First-principles data

Task: estimate the PBE result for TbCoGa5 (No. 123) (+3.6% biaxial strain in the (100) plane).
Answer: mean density of states in a window of roughly ±0.2 eV centred on E_F 0.976 states/eV per atom, spin polarization near the Fermi level -67.72 %, max. atomic spin moment m_s 5.721 μB, E_strain 23.88 meV per atom and average in-plane stress (tensile positive) 5.573 GPa

Task: estimate the PBE result for Pt2Si (No. 194) (at 3 GPa).
Answer: mean density of states in a window of roughly ±0.2 eV centred on E_F 0.425 states/eV per atom

Q: What does PBEsol give for CaAl2Si2 (No. 164)?
A: The mean density of states in a window of roughly ±0.2 eV centred on E_F is 0.146 states/eV per atom, the free-carrier plasma energy averaged over all directions is 2.328 eV, the in-plane Drude plasma frequency is 2.550 eV, the ω_p ∥ c is 1.805 eV, the product of resistivity and electron mean free path, averaged over directions is 51.02 10⁻¹⁶ Ω m² and the ab-plane ρ × λ is 45.13 10⁻¹⁶ Ω m².

Task: estimate the PW91 result for TaVN2 (P3m1).
Answer: mean density of states in a window of roughly ±0.2 eV centred on E_F 0.412 states/eV per atom and mean Fermi velocity ⟨v_F⟩ 2.609 10⁵ m/s

Task: estimate the r²SCAN result for Ba2HfRuO6 (No. 123) (+0.8% biaxial strain in the (001) plane) (remark: not the ground state).
Answer: mean density of states in a window of roughly ±0.2 eV centred on E_F 0.224 states/eV per atom, spin polarization near the Fermi level -81.82 %, max. atomic spin moment m_s 1.577 μB, E_strain 1.313 meV per atom and average in-plane stress (tensile positive) 2.235 GPa

Task: estimate the TPSS result for HfTaC2 (No. 166).
Answer: mean density of states in a window of roughly ±0.2 eV centred on E_F 0.280 states/eV per atom and mean Fermi velocity ⟨v_F⟩ 7.467 10⁵ m/s

Q: What does PBE give for HfTi3C3N (No. 160) (-1.5% biaxial strain in the (0001) plane)?
A: The mean density of states in a window of roughly ±0.2 eV centred on E_F is 0.183 states/eV per atom.

Task: estimate the PBEsol result for Li2BiNbS6 (No. 148) (on the lattice of Li2TaNbS6).
Answer: mean density of states in a window of roughly ±0.2 eV centred on E_F 0.551 states/eV per atom

Q: What does PBEsol give for a two-dimensional structure of MoTaSe4 (on the lattice of HfTaSe4)?
A: The mean density of states in a window of roughly ±0.2 eV centred on E_F is 0.631 states/eV per atom.

Task: estimate the rSCAN result for WMoIrPt (No. 25).
Answer: mean density of states in a window of roughly ±0.2 eV centred on E_F 0.484 states/eV per atom and mean Fermi velocity ⟨v_F⟩ 5.666 10⁵ m/s

Q: What does PBE give for W2MoC3 (No. 187) (+2% uniaxial strain along [11-20], other dimensions held)?
A: The mean density of states in a window of roughly ±0.2 eV centred on E_F is 0.184 states/eV per atom, the E_strain is 7.892 meV per atom and the axial stress under uniaxial loading (tensile positive) is 12.61 GPa.

Task: estimate the PBEsol result for CoNiAl2 (No. 123) (at 1.5 GPa).
Answer: mean density of states in a window of roughly ±0.2 eV centred on E_F 0.549 states/eV per atom and mean Fermi velocity ⟨v_F⟩ 3.855 10⁵ m/s